Simulation summary

## LiIrNiGa (F-43m)
SCAN results
density of states within about 0.4 eV of the Fermi level: 0.322 states/eV per atom

## TiTa (Pmmn)
r²SCAN+SOC results
density of states within about 0.4 eV of the Fermi level: 1.315 states/eV per atom